Q: What does RPBE//rev-vdW-DF2 give for the reaction Mo(C6H6)2(g) + 24 H2O(g) → Mo(s) + 12 CO2(g) + 30 H2(g) (remark: this method missed its lab check, putting depositions too far uphill)?
A: The electronic energy change of the reaction, ΔE is 8.38 eV, the thermodynamic driving force as ΔG of reaction at 200 °C, each gas at 1 bar is -5.46 eV, the thermodynamic driving force as ΔG of reaction at 300 °C, each gas at 1 bar is -7.26 eV and the thermodynamic driving force as ΔG of reaction at 400 °C, each gas at 1 bar is -9.15 eV.

Task: estimate the HSE06 + a hydrogenic model with r²SCAN's band mass result for a F-for-O substitution in bixbyite In2O3 (space group Ia-3) (remark: the host's gap may be too narrow; this method missed its lab check).
Answer: ε(+/0) − Ev 2.58 eV and Ec − ε(+/0) 0.03 eV

Q: What does r²SCAN+rVV10 give for the reaction PH3(g) + Cl* → PH2* + HCl(g) (exchange with a surface group; the two bonds swap partners) at a surface Ge atom on Cl-terminated Ge(111) (surface supercell of 1.25 nm²)?
A: The zero-point correction to E_ads before reaction is 0.02 eV and the ZPE correction to the reaction energy, separated reactants → separated products is -0.01 eV.

Q: What does rev-vdW-DF2 give for the reaction Ru(tmm)(CO)3* → Ru(tmm)(CO)2* + CO* on Ru(0001) precovered with 5.0 O per nm² (1.59 nm² cell, tmm: trimethylenemethane) (remark: this method missed its lab check on clean surfaces' barriers; the clean surface's value is doubtful)?
A: The coverage-induced shift of the transition-state energy from its clean-surface value, both relative to the gas phase is 0.69 eV.

Q: What does r²SCAN+rVV10//rev-vdW-DF2 give for CH3CH(CH2)O* on TiSi2(131) (C54 phase, Si/Ti termination, cell with a < b < c) (remark: the same calculation in rev-vdW-DF2 missed its lab check)?
A: The energy of formation from CH4(g), H2O(g) and H2(g) is 0.78 eV.

Task: estimate the rev-vdW-DF2//r²SCAN+rVV10 result for the reaction OH* + CF3COOH → O2CCF3* + H2O on amorphous SiO2 with 4.1 OH per nm² (1.45 nm² cell) (remark: not checked against measurements; one patch of a glass that a learned potential made; the slab has a lower form).
Answer: reaction energy from the separated reactants to the adsorbed products -0.47 eV, net reaction energy with reactants and products at infinite separation 0.14 eV, ΔEr for non-interacting reactants going to non-interacting products, with the surface annealed -0.05 eV and gaseous product desorption energy 0.60 eV

Q: What does ωB97M-V/C-PCM//B3LYP-D4 give for the H2SO4-assisted Si-O hydrolysis step in aqueous etching of SiO2 (modeled by the Si(OH)3-OSi(OH)3 cluster) (associative alternative to the most favorable pathway found, 1 M etchant as a preformed complex, 3 added explicit waters) (remark: this method missed its lab check)?
A: The activation free energy at 25 °C (largest rise from the reactants or any earlier minimum) is 72.5 kJ mol⁻¹.

Q: What does r²SCAN+rVV10 give for a free-standing (100) film of 6 cation layers cut from β (C2/m) Ga2O3 (indexed on a 12.2 × 3.0 × 5.8 Å cell, 2×1 cell, with 1 H2O taken up on each face per 35 Å² cell) (remark: not checked against measurements)?
A: The effective coordination number (ECoN) of cation layer 1, counted from the surface (average of the two surfaces) is 4.7, the effective coordination number (ECoN) of cation layer 2, counted from the surface (average of the two surfaces) is 4.9 and the effective coordination number (ECoN) of cation layer 3, counted from the surface (average of the two surfaces) is 4.9.

Q: What does GGA-PBEsol give for Th at the coincidence interface of Ir(111) with β-Si3N4(0001) (one solute atom per 1.60 nm², matched at 25:3 surface cells, rotated by 30°, Si3N4 strained by 3.2% and 3.2%) (remark: the same calculation in r2SCAN missed its lab check; an idealized interface, with no sites tried inside the Si3N4)?
A: The Δ(2γ_int) per solute atom in the Rice-Wang model, solute on the Ir fracture surface (negative = embrittling) is 1.20 eV.

Q: What does rev-vdW-DF2//r²SCAN+rVV10 give for the reaction Cl* + H* → HCl(g) (recombinative desorption) at neighbouring atoms of two dimers in one row (Si-Cl and Si-H) on otherwise clean Si0.75Ge0.25(001)-2×1 (2.41 nm² cell) (remark: not checked against measurements; one random arrangement of the alloy)?
A: The reaction energy ΔEr to the isolated products is 2.43 eV.

Q: What does HSE06 on r²SCAN geometries give for an O atom (bonded to 1 In, 1 Ga and 2 Zn at 1.88 to 2.21 Å) in InGaZnO4 (amorphous, low density, 5.53 g/cm³) (quenched structure 5, no defects) (remark: such values missed their lab check; a learned potential made the glass)?
A: The C_Q(¹⁷O) is -1.66 MHz.

Task: estimate the GGA-PBEsol result for Mg at the coincidence interface of Cu(111) with Si-terminated 3C-SiC(111) (one solute atom per 0.72 nm², matched at 13:9 surface cells, rotated by 13.9°, SiC strained by -1.4% and -1.4%) (remark: not checked against measurements; an idealized interface, with no sites tried inside the SiC).
Answer: ΔE_seg for the most stable segregation site, bulk Cu substitutional reference (negative = attractive) -0.22 eV